LaNi4Zn (P-6m2) by DFT-r2SCAN -> incompressibility 136 GPa
AuSbTeO6 (No. 163) by DFT-r2SCAN -> principal component of the electric field gradient at the antimony site 7.11 ×10²¹ V/m², antimony electric field gradient (EFG) asymmetry parameter 0.00, modulus of the antimony nuclear quadrupole coupling e²Qq/h 93.4 MHz, highest pure quadrupole resonance frequency of antimony 28.0 MHz, principal component of the electric field gradient at the tellurium site 5.47 ×10²¹ V/m², tellurium electric field gradient (EFG) asymmetry parameter 0.00
VCuZnAl (No. 99) by DFT-r2SCAN -> free-carrier plasma energy without interband screening 3.91 eV, lowest of the three principal unscreened plasma energies 3.33 eV, energy of the lowest plasmon mode 16.42 eV, solar absorptance of an opaque sample 41 %, visible light transmittance of a 10 nm film 17 %, hyperbolic bandwidth 0.00 eV
C17H19ClO (No. 2) by DFT-HSE06 -> calculated direct gap Eg^dir 5.17 eV, calculated energy gap including spin-orbit interaction 5.12 eV
Y4CoRh (C2/c) by DFT-r2SCAN -> mean Bader atomic volume of yttrium 20.4 Å^3, mean Bader atomic volume of cobalt 28.7 Å^3, mean Bader atomic volume of rhodium 39.1 Å^3
Na2BaPuCl8 (No. 10) by r²SCAN+rVV10 -> net magnetization 0.3 μ_B/atom
Ta5RhPt4 (No. 123) by DFT-r2SCAN -> E_f -0.7 eV/atom
Bi5O7(NO3) (P21/c) by DFT-r2SCAN -> conduction-band density-of-states effective mass 6.1 m0, Nc at 300 K 3.8e+20 per cm³, CB1–CB2 separation 0.00 eV, hole effective mass 12 m0, m*_DOS,h 8.5 m0, effective density of states at the valence band edge at 300 K 6.2e+20 per cm³
Mg8GaAl2 (No. 71) by DFT-r2SCAN -> Ga 4s electron count per atom (filled states) 1.6, Ga 4s-band center vs. EF (occupied states) -6.58 eV, Ga 4p electron count per atom (filled states) 3.9, Ga 4p-band center vs. EF (occupied states) -2.53 eV, Al 3p electron count per atom (filled states) 3.8, Al 3p-band center vs. EF (occupied states) -2.53 eV
Fr2MnCl5 (I4mm) by r²SCAN+U+rVV10 -> effective density of states at the valence band edge at 300 K 3.9e+19 per cm³, valence-band separation Ev1 − Ev2 within the VBM spin channel 0.50 eV, E_VBM − E_VBM(opposite spin) 0.62 eV
TiW (No. 38) by DFT-r2SCAN -> CIELAB lightness L* 77, a* coordinate in CIELAB color space 3, b* coordinate in CIELAB colour space 2, C* 3
MnGaMoO6 (No. 102) by r²SCAN+U -> mean Bader atomic volume of manganese 6.8 Å^3, mean Bader atomic volume of gallium 6.8 Å^3, mean Bader atomic volume of molybdenum 9.2 Å^3, mean Bader atomic volume of oxygen 11.4 Å^3
ScNi4P3 (No. 123) by DFT-r2SCAN (remark: metallic, and in good metals electrons carry most of the heat) -> ratio of bulk modulus to shear modulus 2.40, longitudinal wave speed cL 6.71 km s⁻¹, sound velocity vT (shear mode) 3.48 km s⁻¹, Debye sound velocity vD 3.89 km s⁻¹, Debye temperature TD 500 K, glass limit of κ_lat 1.4 W m-1 K-1
LiLaHf2N4 (No. 63) by DFT-r2SCAN -> N 2p electron count per atom (filled states) 4.2, nitrogen 2p band centre (filled states only, valence band top at zero) -2.37 eV
Ni2InSnO6 (No. 146) by r²SCAN+U -> calculated total gap width in the non-metallic spin channel 3.07 eV
CeMnO4 (No. 119) by r²SCAN+U -> calculated total gap width in the non-metallic spin channel 1.88 eV
B2 ZrRh by DFT-r2SCAN -> interband part of Im ε(ω) at a photon energy of 3 eV 11, interband part of Im ε(ω) at a photon energy of 5 eV 12
C13H13BrF3NO5 (No. 2) by r²SCAN+rVV10 -> conduction-band density-of-states effective mass 7.8 m0, Nc at 300 K 5.4e+20 per cm³, CB1–CB2 separation 0.01 eV, hole effective mass 21 m0, m*_DOS,h 10 m0, effective density of states at the valence band edge at 300 K 8.5e+20 per cm³
HfO(SO4) (No. 62) by DFT-r2SCAN -> energy separation between the two highest valence bands 0.00 eV
Co3VSe2S2 (No. 35) by DFT-r2SCAN -> E_f -0.6 eV/atom
Ti6IrPd (No. 139) by DFT-r2SCAN -> reflectance at 450 nm 49 %, reflectance at 550 nm 52 %, reflectance at 633 nm 58 %, reflectance at 650 nm 59 %
ordered Sr0.75Ca0.25Sn3 (No. 123) by DFT-r2SCAN -> dNN(Ca–Sn) 3.35 Å, distance between nearest tin atoms 3.35 Å, dNN(Sr–Sn) 3.41 Å
MgPtSi (Pnma) by DFT-r2SCAN -> hyperbolic bandwidth 0.00 eV, mean interband ε″ (800–2500 nm) 27
Mn2FeNi9 (No. 123) by DFT-r2SCAN -> net magnetization 1.4 μ_B/atom